When a (010)-oriented Nb$_{3}$CN$_{2}$ surface (Immm, #71) (film 4.4 angstroms in thickness) is calculated with PBEsol, the work function φ is 3.29 eV.
When a sheet of CdCl2 (R-3m) (2 layers) is calculated with PBEsol+D3(BJ), the cleavage energy is 0.29 J m-2.
We ran PBE on ZnHg$_{2}$S$_{2}$Se (P1, #1) and found that its volume per atom is 25.9 Å³/atom.
We ran PBEsol on the (11-20) surface of InGaPAs (P3m1) (8.3 Å film) and found that its E$_{vac}$ − E$_{CBM}$ is 3.95 eV.